orthorhombic perovskite rubidium niobate, -4.5% biaxial strain in the (001) plane, other dimensions held
functional: PBEsol
energy relative to the unstrained cell: 71.30 meV/atom
mean in-plane stress, positive in tension: -20.72 GPa

Cd2InAl3O8 [Cm], +3% biaxial strain in the (001) plane
functional: MACE-MPA-0 (machine-learned potential)
energy relative to the unstrained cell: 14.09 meV/atom
mean in-plane stress, positive in tension: 6.247 GPa

SnGeO4, 2D sheet, +1.6% uniaxial strain along a shortest lattice vector
functional: rigid-ion Morse (force field)
energy relative to the unstrained cell: 3.045 meV/atom
uniaxial stress, positive in tension: 2.187 N/m

tetragonal Al2AsSb [P-4m2], +2% uniaxial strain along [110], other dimensions held
functional: PBE+D3(BJ)
energy relative to the unstrained cell: 2.904 meV/atom
uniaxial stress, positive in tension: 1.833 GPa

monoclinic In4GaAlN6 [Cm], -2.4% uniaxial strain along [100]
functional: GFN1-xTB (tight binding)
energy relative to the unstrained cell: 2.750 meV/atom
uniaxial stress, positive in tension: -2.345 GPa

orthorhombic In3NPAs [Imm2], +6.75% shear strain between [010] and [001]
functional: PBE
energy relative to the unstrained cell: 12.60 meV/atom
shear stress: 2.531 GPa

BiFeO3 [R3c], +0.5% biaxial strain in the (0001) plane
functional: MACE-MPA-0 (machine-learned potential)
remark: not the ground state
energy relative to the unstrained cell: 0.593 meV/atom
mean in-plane stress, positive in tension: 1.433 GPa

rhombohedral BeGeS3 [R3m], -2.4% biaxial strain in the (0001) plane, other dimensions held
functional: PET-MAD-S 1.6+D3(BJ) (machine-learned potential)
energy relative to the unstrained cell: 18.11 meV/atom
mean in-plane stress, positive in tension: -6.674 GPa

cubic In4SbAs3 [P-43m], +2.25% shear strain between [110] and [001]
functional: PBE
energy relative to the unstrained cell: 1.304 meV/atom
shear stress: 0.633 GPa

SrSnO3 [Imma], -4.5% biaxial strain in the (001) plane
functional: PET-OMat-S (machine-learned potential)
energy relative to the unstrained cell: 49.49 meV/atom
mean in-plane stress, positive in tension: -13.79 GPa

monoclinic B8N7P [Pm], -0.8% uniaxial strain along [010]
functional: PET-MAD-S 1.6 (machine-learned potential)
energy relative to the unstrained cell: 0.873 meV/atom
uniaxial stress, positive in tension: -5.518 GPa

orthorhombic NbMoRuCo [Pmmm], +2.4% biaxial strain in the (001) plane
functional: PBE
remark: doubtful
energy relative to the unstrained cell: 9.998 meV/atom

α-gallia, +1.5% shear strain between [0001] and [1-100]
functional: PBEsol
energy relative to the unstrained cell: 0.554 meV/atom
shear stress: 1.200 GPa

rhombohedral germanium monosulfide (GeS) [R3m], -4.5% biaxial strain in the (0001) plane
functional: MACE-MPA-0 (machine-learned potential)
remark: doubtful: it relaxed to a cell whose proportions differ from the given one's by over 8%
energy relative to the unstrained cell: 13.90 meV/atom
mean in-plane stress, positive in tension: -1.789 GPa

perovskite sodium magnesium fluoride [Pnma], +4.5% uniaxial strain along [100], other dimensions held
functional: PBEsol
energy relative to the unstrained cell: 8.055 meV/atom
uniaxial stress, positive in tension: 5.598 GPa

SnSe, sheet, +2.25% biaxial strain in its plane
functional: MACE-MPA-0 (machine-learned potential)
energy relative to the unstrained cell: 7.177 meV/atom
mean in-plane stress, positive in tension: 1.036 N/m

BAlSb2 [P-4m2], +2.4% uniaxial strain along [110]
functional: PBE
energy relative to the unstrained cell: 3.162 meV/atom
uniaxial stress, positive in tension: 1.847 GPa

WS2, sheet, +3% biaxial strain in its plane
functional: Stillinger-Weber (force field)
energy relative to the unstrained cell: 22.87 meV/atom
mean in-plane stress, positive in tension: 4.058 N/m

Sn2Si3Ge5 [I-4m2], +2.4% biaxial strain in the (001) plane
functional: GFN1-xTB (tight binding)
energy relative to the unstrained cell: 7.988 meV/atom
mean in-plane stress, positive in tension: 2.096 GPa

cubic NaBaTiBiO6 [F-43m], +1% uniaxial strain along [001]
functional: PBEsol
energy relative to the unstrained cell: 0.968 meV/atom
uniaxial stress, positive in tension: 2.496 GPa

WMoSe4, sheet, +1% biaxial strain in its plane
functional: Stillinger-Weber (force field)
energy relative to the unstrained cell: 2.803 meV/atom
mean in-plane stress, positive in tension: 1.397 N/m

tetragonal SnPbO2 [P4mm], -4.5% biaxial strain in the (001) plane, other dimensions held
functional: PBE+D3(BJ)
energy relative to the unstrained cell: 45.06 meV/atom
mean in-plane stress, positive in tension: -9.228 GPa

tetragonal caesium lead iodide (CsPbI3) [P4/mbm], -1.5% biaxial strain in the (001) plane
functional: PBEsol
energy relative to the unstrained cell: 2.386 meV/atom
mean in-plane stress, positive in tension: -0.552 GPa

zircon-type lutetium orthovanadate, +4.5% uniaxial strain along [001]
functional: PET-OMat-S (machine-learned potential)
energy relative to the unstrained cell: 17.07 meV/atom
uniaxial stress, positive in tension: 8.774 GPa